DFT results

At the DFT (PBEsol) level, IrLa (space group P6_3/mmc) shows a density of electronic states g(E) within roughly 0.2 eV on either side of the Fermi level of 0.351 states/eV per atom, a mean magnitude of the group velocity on the Fermi surface of 4.987 10⁵ m/s, an orientationally averaged unscreened plasma frequency of 3.418 eV, a ħω_p,ab of 3.313 eV, a c-axis Drude plasma frequency of 3.618 eV and a ρ0λ averaged over transport directions of 25.34 10⁻¹⁶ Ω m².